First-principles data

Ti2Mn4Ge3C3 (space group #15)
functional: r2SCAN
mean atomic volume: 12.2 Å³ per atom

V2Pd2C (space group R-3m)
functional: r2SCAN
mean atomic volume: 12.4 Å³ per atom

Rb3AsO3S (space group P21/m)
functional: r2SCAN
mean atomic volume: 22.9 Å³ per atom

NaCoCrSe3 (space group P21/m)
functional: r2SCAN
mean atomic volume: 20.9 Å³ per atom

FeCo2Rh9 (space group #123)
functional: r2SCAN
mean atomic volume: 13.4 Å³ per atom

MoSb (space group P4/nmm)
functional: r2SCAN+rVV10
mean atomic volume: 21.0 Å³ per atom

C15H10BrClO3 (space group P-1)
functional: r2SCAN+rVV10
mean atomic volume: 11.0 Å³ per atom

Y8CTe4S3 (space group #166)
functional: r2SCAN
mean atomic volume: 24.5 Å³ per atom

La2MgAu4Sn (space group P-3m1)
functional: r2SCAN
mean atomic volume: 23.8 Å³ per atom

CdMnPuO6 (space group #163)
functional: r2SCAN+U
mean atomic volume: 12.6 Å³ per atom

Mg2Sc3VS8 (space group #166)
functional: r2SCAN
mean atomic volume: 21.0 Å³ per atom

SrCa3Ga2 (space group #26)
functional: r2SCAN
mean atomic volume: 30.9 Å³ per atom

Ag5Zn4Ga (space group P4/mmm)
functional: r2SCAN
mean atomic volume: 15.8 Å³ per atom

La2Ni4CuB4 (space group #12)
functional: r2SCAN
mean atomic volume: 12.8 Å³ per atom

TiVWMn (space group F-43m)
functional: r2SCAN
mean atomic volume: 14.0 Å³ per atom

YAsO3 (space group #160)
functional: r2SCAN
mean atomic volume: 17.4 Å³ per atom

Na2BiScS4 (space group #10)
functional: r2SCAN
mean atomic volume: 22.1 Å³ per atom

C12H12Fe2O8S2 (space group #2)
functional: r2SCAN+rVV10
mean atomic volume: 11.5 Å³ per atom

Zr2Ir2Ga (space group #71)
functional: r2SCAN
mean atomic volume: 18.0 Å³ per atom

Na3U4O12 (space group #148)
functional: r2SCAN+U
mean atomic volume: 14.9 Å³ per atom

Fr6Br3Cl2 (space group #12)
functional: r2SCAN+rVV10
mean atomic volume: 52.1 Å³ per atom

CdGaTaO5 (space group #15)
functional: r2SCAN
mean atomic volume: 12.6 Å³ per atom

Cs4PbNp3O12 (space group #229)
functional: r2SCAN
mean atomic volume: 17.4 Å³ per atom

SrPdZnSb2 (space group #129)
functional: r2SCAN
mean atomic volume: 24.2 Å³ per atom